Computed values

formula  system  functional  remark  result
glassy Ta0.58Ge0.25Zn0.09Al0.08O2.16  -  r²SCAN+rVV10  a learned potential made the glass; this method failed its lab check; its conductivities tend to be low  Allen-Feldman thermal conductivity (100 K) 0.354 W/(m K); Allen-Feldman thermal conductivity (150 K) 0.469 W/(m K); Allen-Feldman thermal conductivity (200 K) 0.549 W/(m K); Allen-Feldman thermal conductivity (250 K) 0.608 W/(m K); Allen-Feldman thermal conductivity (400 K) 0.711 W/(m K); Allen-Feldman thermal conductivity (500 K) 0.747 W/(m K)
amorphous Zn30Sn28In24Ga18 oxide  -  r²SCAN+rVV10  a learned potential made the glass  mean Born charge (Ga) 3.02 e; mean Born charge (In) 3.30 e; mean Born charge (O) -2.08 e; mean Born charge (Sn) 3.98 e; mean Born charge (Zn) 2.21 e
amorphous ZrO2  interstitial Al, mean over sites  DFT-HSE06  this method missed its lab check; a learned potential made the glass; only 2 of 6 sites gave a value  vertical level above valence band (charge +2 to +3) 2.11 eV; vertical level below conduction band (charge +2 to +3) 3.14 eV
glassy O-Zr-Si (16.7 at.% Zr and 16.7 at.% Si, balance O)  P dopant on a Si site, arithmetic mean over sites  DFT-HSE06  this method missed its lab check; a learned potential made the glass  vertical level above valence band (charge -1 to 0) 1.06 eV; vertical level below conduction band (charge -1 to 0) 4.51 eV